Computed values

SevenNet-0 (machine-learned potential) gives Ca2 Hg1 I2 O2 in C2/m a formation energy of -1.79 eV atom⁻¹.
HSE06 predicts that Ga4NPAs2 in P3m1 (remark: doubtful: it includes the strain energy of another functional's geometry) has a formation energy of -0.25 eV atom⁻¹.
rev-vdW-DF2 gives Mo2 Pt1 Se3 Te3 in R3 a formation energy of -0.14 eV atom⁻¹.
r2SCAN gives Al1 Co1 Ni1 Pd3 in P-6m2 a formation energy of -0.25 eV atom⁻¹.
r2SCAN gives Ge8SiC7 in P3m1 (remark: doubtful: it includes the strain energy of another functional's geometry) a formation energy of 0.83 eV atom⁻¹.
MS0 predicts that Al2 Cd4 Y3 in C2/m (remark: doubtful: it includes the strain energy of another functional's geometry) has a formation energy of -0.47 eV atom⁻¹.
RPA@r2SCAN gives Mo3 Ta1 in Immm a formation energy of -0.12 eV atom⁻¹.
AM05 gives Al5 Rh1 Zr1 in P4/mmm a formation energy of -0.61 eV atom⁻¹.
PBEsol gives Pb7 Sn2 in P-31m a formation energy of -0.01 eV atom⁻¹.
PBEsol predicts that Cd1 Mg3 O6 Sn1 in R3m has a formation energy of -1.87 eV atom⁻¹.
r2SCAN gives Cr1 Mn3 in Pm-3m a formation energy of 0.55 eV atom⁻¹.
revTPSS predicts that Pd5Ni2Si2Ge2 in P3m1 (remark: doubtful: it includes the strain energy of another functional's geometry) has a formation energy of -0.40 eV atom⁻¹.